Computed values

compound & space group & method & remark & residual resistivity per at.% excess Mo in the dilute limit, with Mo_Al antisite defects [μΩ cm] & residual resistivity per at.% excess Al in the dilute limit, with Al_Mo antisite defects [μΩ cm] \\
\hline
Mo3Al & Pm-3n & RPBE + defect scattering theory & not checked against measurements & 41.2 & 34.0 \\